{"compound": "Mn3(PO4)2", "space_group": "Cmce", "expt.": "Mn3(PO4)2 (phase not stated): formation enthalpy = -771 kcal/mol (298 K)", "method": "r2SCAN+U", "formation energy per atom [eV/atom]": -2.38}
{"compound": "tetragonal AlK5O4", "space_group": "P-4m2, #115", "system": "no spin", "method": "r2SCAN meta-GGA", "formation energy per atom [eV/atom]": -1.78}
{"compound": "orthorhombic FeLuH3", "space_group": "Cmcm, #63", "method": "GGA-PBE", "formation energy per atom [eV/atom]": -0.38}
{"compound": "tetragonal LaLiGeO4", "space_group": "I-4, #82", "method": "r2SCAN meta-GGA", "formation energy per atom [eV/atom]": -2.66}
{"compound": "Cs4Sn3I2Br10", "space_group": "C2/m", "method": "r2SCAN meta-GGA", "formation energy per atom [eV/atom]": -1.33}
{"compound": "tetragonal ordered Mg0.5Hg0.5Te", "space_group": "I-42d, #122", "method": "r2SCAN+rVV10", "formation energy per atom [eV/atom]": -0.58}
{"compound": "tetragonal TiBi2O5", "space_group": "I4mm, #107", "method": "r2SCAN+rVV10", "formation energy per atom [eV/atom]": -1.98}
{"compound": "monoclinic Os2ScO6", "space_group": "C2/m, #12", "method": "r2SCAN meta-GGA", "formation energy per atom [eV/atom]": -1.82}